First-principles data

Formula	Space group	Functional	Result
O8 V3 Zn2	C2/m	r²SCAN+U	electron band mass 7.80 mₑ
Al1 Ni14 Sb1	P4/mmm	DFT (r2SCAN)	Sb 5p electron count per atom (filled states) 3.5; mean energy of the filled antimony 5p states measured from the Fermi level -5.61 eV
Ca1 F8 Pd2	C2/m	r²SCAN shifted to the HSE06 gap	n(589 nm) for E ⊥ bc 1.75; refractive index along the b axis at 589 nm 1.78; index of refraction for c-polarized light (589 nm) 2.47
Ca2 Ir4 Mg1 Sn3	P-4m2	DFT (r2SCAN)	calculated band gap including spin-orbit coupling 0.00 eV